First-principles data

| Crystal | Symmetry | System | Method | Result |
|---|---|---|---|---|
| orthorhombic IrFeSc | Imma | 193Ir Mössbauer resonance | r2SCAN | quadrupole splitting ΔEQ of Ir -4.21 mm/s; electric field gradient Vzz at Ir -26.8 ×10²¹ V/m²; ηQ(Ir) 0.34 |
| rhombohedral AuPd2Ge4 | R-3m | 197Au Mössbauer resonance | r2SCAN | quadrupole splitting ΔEQ of Au -1.78 mm/s; electric field gradient Vzz at Au -16.7 ×10²¹ V/m²; ηQ(Au) 0.00 |
| orthorhombic AgIrLa2Ge4 | Amm2 | 193Ir Mössbauer resonance | r2SCAN | quadrupole splitting ΔEQ of Ir 0.42 mm/s; electric field gradient Vzz at Ir 2.56 ×10²¹ V/m²; ηQ(Ir) 0.68 |
| tetragonal PtIr2Ti | P4/mmm | 193Ir Mössbauer resonance | r2SCAN | quadrupole splitting ΔEQ of Ir 0.91 mm/s; electric field gradient Vzz at Ir 5.50 ×10²¹ V/m²; ηQ(Ir) 0.68 |
| trigonal ZnAuLaP2 | P3m1 | 197Au Mössbauer resonance | r2SCAN | quadrupole splitting ΔEQ of Au 2.16 mm/s; electric field gradient Vzz at Au 20.4 ×10²¹ V/m²; ηQ(Au) 0.00 |
| trigonal IrMgAgCl6 | P-31c | 193Ir Mössbauer resonance | r2SCAN | quadrupole splitting ΔEQ of Ir -0.05 mm/s; electric field gradient Vzz at Ir -0.33 ×10²¹ V/m²; ηQ(Ir) 0.00 |
| tetragonal AuCs5PoO2 | P4/mmm | 197Au Mössbauer resonance | r²SCAN+rVV10 | quadrupole splitting ΔEQ of Au -6.52 mm/s; electric field gradient Vzz at Au -61.4 ×10²¹ V/m²; ηQ(Au) 0.00 |
| tetragonal Pt4IrSc5 | P4/mmm | 193Ir Mössbauer resonance | r2SCAN | quadrupole splitting ΔEQ of Ir -0.01 mm/s |
| rhombohedral IrRh3K4O8 | R-3m | 193Ir Mössbauer resonance | r2SCAN | quadrupole splitting ΔEQ of Ir 0.25 mm/s; electric field gradient Vzz at Ir 1.60 ×10²¹ V/m²; ηQ(Ir) 0.00 |
| tetragonal Sn3AuPd4Sr2 | P-4m2 | 197Au Mössbauer resonance | r2SCAN | quadrupole splitting ΔEQ of Au 0.86 mm/s; electric field gradient Vzz at Au 8.12 ×10²¹ V/m²; ηQ(Au) 0.00 |
| tetragonal AuPt2Rh | P4/mmm | 197Au Mössbauer resonance | r2SCAN | quadrupole splitting ΔEQ of Au 0.19 mm/s; electric field gradient Vzz at Au 1.78 ×10²¹ V/m²; ηQ(Au) 0.00 |
| tetragonal Au2Cu2ZrMg2Sc | P-4m2 | 197Au Mössbauer resonance | r2SCAN | quadrupole splitting ΔEQ of Au -0.42 mm/s; electric field gradient Vzz at Au -3.75 ×10²¹ V/m²; ηQ(Au) 0.56 |
| orthorhombic AuPdMg3 | Cmcm | 197Au Mössbauer resonance | r2SCAN | quadrupole splitting ΔEQ of Au -0.50 mm/s; electric field gradient Vzz at Au -4.70 ×10²¹ V/m²; ηQ(Au) 0.06 |
| tetragonal In3IrTi12 | P4/mmm | 193Ir Mössbauer resonance | r2SCAN | quadrupole splitting ΔEQ of Ir 3.35 mm/s; electric field gradient Vzz at Ir 21.7 ×10²¹ V/m²; ηQ(Ir) 0.00 |
| Rb6AuI3Br2 | C2/m | 197Au Mössbauer spectrum | r²SCAN+rVV10 | quadrupole splitting ΔEQ of Au -0.19 mm/s; electric field gradient Vzz at Au -1.77 ×10²¹ V/m²; ηQ(Au) 0.25 |
| rhombohedral AuAg4Ba10 | R-3m | 197Au Mössbauer resonance | r2SCAN | quadrupole splitting ΔEQ of Au 0.70 mm/s; electric field gradient Vzz at Au 6.57 ×10²¹ V/m²; ηQ(Au) 0.00 |